First-principles data

[RPBE//rev-vdW-DF2] CH2CHC on a tetragonal MoSi2(110) surface terminated by both Mo and Si atoms (remark: the same calculation in rev-vdW-DF2 missed its lab check): formation energy referenced to gas-phase CH4 and H2 = 3.45 eV